When hexagonal niobium diboride (at 2.5 GPa) is calculated with PBE, the volumetric strain is -0.852 %.

We ran PBE on Zr$_2$TiO$_6$ in P$\bar{3}$m1 (at 12 GPa) and found that its volumetric strain is -4.524 %.

We ran PBE+D3(BJ) on WSTe in R3m (at 1 GPa) and found that its volumetric strain is -1.719 %.

We ran PBE on Al$_4$C$_2$Ge in R3m (at 2 GPa) and found that its volumetric strain is -2.028 %.

When GaAlO3 in R-3 (at 8 GPa) is calculated with PBE, the volumetric strain is -3.414 %.

When YHfZr3AlN2 in P3m1 (at 10 GPa) is calculated with PBEsol, the volumetric strain is -6.997 %.

We ran r2SCAN on K$_3$Sb (tripotassium antimonide) in P6$_3$/mmc (at 1.5 GPa) and found that its volumetric strain is -8.896 %.

We ran PBE on HgSnAsBi in R3m (at 2 GPa) and found that its volumetric strain is -4.761 %.